Calculated properties

Calculations on orthorhombic lutetium tungstate with r²SCAN, of the electrons alone, at long wavelengths yield a refr. index of 1.659 and a birefringence magnitude of 0.021.

Calculations on Cu3Co2AlO6 (P-3m1) with r²SCAN+U, of the electrons alone, at long wavelengths yield a refr. index of 2.597 and a birefringence magnitude of 0.328.

Calculations on Cs4MgCd2BeAu4Te8 (C222) with r²SCANh, of the electrons alone, at long wavelengths yield a refr. index of 2.296 and a birefringence magnitude of 0.340.

With r²SCAN, of the electrons alone, at long wavelengths, we obtain for calcite-type aluminium orthoborate (R-3c) a refr. index of 1.743 and a birefringence magnitude of 0.073.

With HSEsol, of the electrons alone, at long wavelengths, we obtain for Nd2Zr3O9 (P-1) a refr. index of 2.100 and a birefringence magnitude of 0.037.

With HSE06, on the structure from r²SCAN+U, of the electrons alone, at long wavelengths, we obtain for FeNbO4 (C2/m) a refr. index of 2.167 and a birefringence magnitude of 0.093.

Calculations on NiNb2O6 (nickel(II) niobate) (P4_2/mnm) with HSE06, on the structure from r²SCAN+U, of the electrons alone, at long wavelengths yield a refr. index of 2.342 and a birefringence magnitude of 0.109.

With r²SCANh, of the electrons alone, at long wavelengths, we obtain for HgZn5Si6As12 (I-4) a refr. index of 3.274 and a birefringence magnitude of 0.009.

With r²SCAN, of the electrons alone, at long wavelengths, we obtain for GeSiAs2 (Cm) a refr. index of 2.309 and a birefringence magnitude of 0.526.

With HSE06, on the structure from r²SCAN+U, of the electrons alone, at long wavelengths, we obtain for MnGaV2O8 (P-1) a refr. index of 2.189 and a birefringence magnitude of 0.234.

Calculations on CrTiNbO6 (P3) with PBEsol+U, of the electrons alone, at long wavelengths yield a refr. index of 2.790 and a birefringence magnitude of 0.005.

Calculations on Sr18NiTi6Ge2O36 (Fmmm) with r²SCAN, of the electrons alone, at long wavelengths yield a refr. index of 2.141 and a birefringence magnitude of 0.078.

With HSE06, on the structure from r²SCAN+U, of the electrons alone, at long wavelengths, we obtain for FeAlV2O8 (P-1) a refr. index of 2.219 and a birefringence magnitude of 0.205.

Calculations on Cd8ZrTi7O24 (R3) with r²SCANh, of the electrons alone, at long wavelengths yield a refr. index of 2.261 and a birefringence magnitude of 0.141.

Calculations on Na4Li2Fe3(PO4)4 (P-1) with HSE06, on the structure from r²SCAN+U, of the electrons alone, at long wavelengths yield a refr. index of 1.652 and a birefringence magnitude of 0.021.

With HSE06, on the structure from r²SCAN+U, of the electrons alone, at long wavelengths, we obtain for Na5Mn2GaF12 (P-1) a refr. index of 1.414 and a birefringence magnitude of 0.007.

With PBEsol+U, of the electrons alone, at long wavelengths, we obtain for Ca10Cr4O17(PO4)2 (P1) a refr. index of 1.978 and a birefringence magnitude of 0.051.

Calculations on Sb4B2O9 (P2_1) with HSE06, of the electrons alone, at long wavelengths yield a refr. index of 1.607 and a birefringence magnitude of 0.299.

With HSE06+D3, of the electrons alone, at long wavelengths, we obtain for Ca2TeBr2 (R3m) a refr. index of 1.991 and a birefringence magnitude of 0.136.

Calculations on Ti2PoO6 (Pnma) with HSE06, of the electrons alone, at long wavelengths yield a refr. index of 2.453 and a birefringence magnitude of 0.051.

With r²SCAN, of the electrons alone, at long wavelengths, we obtain for Bi12WMo3Te2O36 (P1) a refr. index of 2.444 and a birefringence magnitude of 0.058.

With PBE0, of the electrons alone, at long wavelengths, we obtain for Cs2Rb3KTa2O8 (R3) a refr. index of 1.568 and a birefringence magnitude of 0.020.

With HSE06, on the structure from r²SCAN+U, of the electrons alone, at long wavelengths, we obtain for LiCr(TeO3)2 (P3) a refr. index of 1.975 and a birefringence magnitude of 0.239.

With r²SCANh, of the electrons alone, at long wavelengths, we obtain for Pb4La4Ti7O24 (P3) a refr. index of 2.441 and a birefringence magnitude of 0.129.